* In₃PAs₂ [No. 186], neutral arsenic vacancy (V(As)) (site 1 of 2), 36-atom cell, μi = μi(pure element): LDA (remark: doubtful: it includes the strain energy of another functional's geometry) E_f 2.57 eV